PBEsol predicts that the (101) face of RbFe₂As₂ (I4/mmm, tetragonal) (10.7 Å film) has a mean distance to the nearest neighbour of 2.510 Å, a distance between the film's outermost nuclei of 9.904 Å and a shortest distance between two atoms of 2.263 Å.

PBE predicts that NaLiCr₂F₈ (Immm, orthorhombic) has a largest spin moment on one atom of 3.010 μB.